Simulation summary

When the reaction SiH3Cl(g) → SiH3* + Cl* (dissociative adsorption) at the two atoms of one dimer (bare Si and bare Si) on otherwise H-covered Si(001)-2×1 (2.36 nm² cell) is calculated with HSE06-D3(BJ)//r2SCAN+rVV10 with a CCSD(T) cluster correction (remark: r2SCAN+rVV10 missed its lab check on barriers), the activation energy from the adsorbed state is 0.32 eV, the E_TS relative to separated reactants is -0.16 eV, the activation energy of the reverse reaction is 2.30 eV and the maximum uphill energy along the reaction pathway, from any state to any later one is 0.32 eV.